DFT results

Formula  Space group  Functional  Result
Pd4S  P-42_1c, No. 114  r²SCAN  unscreened Drude plasma frequency ħω_p 2.65 eV; minimum Drude plasma frequency over polarization directions 2.09 eV; plasmonic FOM (−Re ε/Im ε) at 633 nm 0.01; opaque-surface solar absorptance α_sol 45 %; fraction of daylight transmitted by a 10-nm-thick film 32 %; bandwidth of hyperbolic dispersion 0.00 eV
Ca2Pt4Si3Sb  P-4m2  r²SCAN  unscreened Drude plasma frequency ħω_p 4.68 eV; minimum Drude plasma frequency over polarization directions 1.90 eV; lowest plasmon energy 16.57 eV; plasmonic FOM (−Re ε/Im ε) at 633 nm 0.74; opaque-surface solar absorptance α_sol 36 %; fraction of daylight transmitted by a 10-nm-thick film 35 %
Mg4Zn2In5  P2/m  r²SCAN  unscreened Drude plasma frequency ħω_p 7.49 eV; minimum Drude plasma frequency over polarization directions 6.77 eV; lowest plasmon energy 11.58 eV; plasmonic FOM (−Re ε/Im ε) at 633 nm 2.2; opaque-surface solar absorptance α_sol 13 %; fraction of daylight transmitted by a 10-nm-thick film 18 %
AuZn2Sn  Cm  r²SCAN  unscreened Drude plasma frequency ħω_p 7.22 eV; minimum Drude plasma frequency over polarization directions 6.64 eV; lowest plasmon energy 11.83 eV; plasmonic FOM (−Re ε/Im ε) at 633 nm 0.80; opaque-surface solar absorptance α_sol 24 %; fraction of daylight transmitted by a 10-nm-thick film 18 %
BaAu2Bi4  P4_2/mnm, No. 136  r²SCAN+rVV10  unscreened Drude plasma frequency ħω_p 3.38 eV; minimum Drude plasma frequency over polarization directions 3.16 eV; lowest plasmon energy 11.35 eV; opaque-surface solar absorptance α_sol 41 %; fraction of daylight transmitted by a 10-nm-thick film 17 %; bandwidth of hyperbolic dispersion 0.00 eV
InSnSe2  R-3m, No. 166  r²SCAN+rVV10  unscreened Drude plasma frequency ħω_p 4.99 eV; minimum Drude plasma frequency over polarization directions 4.93 eV; lowest plasmon energy 7.25 eV; onset of interband transitions 0.52 eV; opaque-surface solar absorptance α_sol 49 %; fraction of daylight transmitted by a 10-nm-thick film 23 %
Mg2Rh3Al  Cmmm, No. 65  r²SCAN  unscreened Drude plasma frequency ħω_p 6.32 eV; minimum Drude plasma frequency over polarization directions 6.13 eV; lowest plasmon energy 17.89 eV; plasmonic FOM (−Re ε/Im ε) at 633 nm 0.26; opaque-surface solar absorptance α_sol 35 %; fraction of daylight transmitted by a 10-nm-thick film 32 %
LiPd5Tl2  I4/mmm, No. 139  r²SCAN  unscreened Drude plasma frequency ħω_p 4.54 eV; minimum Drude plasma frequency over polarization directions 4.20 eV; plasmonic FOM (−Re ε/Im ε) at 633 nm 0.60; opaque-surface solar absorptance α_sol 35 %; fraction of daylight transmitted by a 10-nm-thick film 25 %; bandwidth of hyperbolic dispersion 0.00 eV